First-principles data

gaseous CuF, name: copper monofluoride by ωB97M-V//ωB97X-D3(BJ) -> Cu 4s share of the extra electron's orbital in the relaxed anion 73 %, F 2p share of the extra electron's orbital in the relaxed anion 6 %, share of the extra electron's orbital in the relaxed anion that lies outside the free atoms' occupied shells 16 %, root-mean-square radius of the extra electron's orbital in the relaxed anion 2.1 Å
gaseous Cu(NH3), name: amminecopper by ωB97M-V//ωB97X-D3(BJ) (remark: the ion is at best metastable) -> Cu 4s share of the extra electron's orbital in the relaxed anion 80 %, Cu 3d share of the extra electron's orbital in the relaxed anion 5 %, N 2s share of the extra electron's orbital in the relaxed anion 4 %, share of the extra electron's orbital in the relaxed anion that lies outside the free atoms' occupied shells 7 %, root-mean-square radius of the extra electron's orbital in the relaxed anion 2.9 Å